First-principles data

Compound  Space group  System  Method  Mean density of states in a window of roughly ±0.4 eV centred on EF [states/eV per atom]  Spin polarization near EF [%]  net magnetic moment of the simulation cell (spin only) [μ_B]  max. atomic spin moment ms [μ_B]
NaPt3O4  Pm-3n  Mn substituting for Pt, 1 in 12  DFT (PBEsol)  0.213  15.74  3.524  2.990